Calculated properties

We ran PET-OMat-S (machine-learned potential) on ordered W0.5Mo0.5IrRu2 [Amm2, #38] (remark: without LO-TO splitting) and found that its top zone-centre optical mode is 236 1/cm.
When perovskite NiKF3 [Pm-3m, #221] is calculated with PBEsol, the maximum atom-resolved spin moment is 1.500 μ_B. When it is measured, the ordered moment is 2.2 μB (cubic, for Ni, 4.2 K).
We ran PBE0 on C3H9ClSn [P2_1/m, #11] and found that its calculated electronic band gap is 6.78 eV.
When CoTiSi [P-62m, #189] ((10-10) in-plane biaxial strain of -4.5%, no out-of-plane cell relaxation) is calculated with MACE-MPA-0 (machine-learned potential), the total energy per atom referenced to zero strain is 83.49 meV atom⁻¹ and the direction-averaged in-plane stress σ_ip (positive for tension) is -26.10 GPa.